Calculated properties

With PBE, we obtain for Ga3In2AlN6 [Cm, monoclinic] an average electron effective mass of 0.12 m_0. Calculations on KAuS [Cmcm] (-2.4% uniaxial strain along [001], other dimensions held) with r2SCAN yield an average electron effective mass of 0.46 m_0. With rVV10, we obtain for Sn4S2TeSe [Pm, monoclinic] (-1.2% (001) biaxial strain) (remark: doubtful: the k-points may have missed a band edge, or a crossing of bands) an average electron effective mass of 0.38 m_0. With LDA, we obtain for SnSiO4 [I-4m2, tetragonal] an average electron effective mass of 0.32 m_0.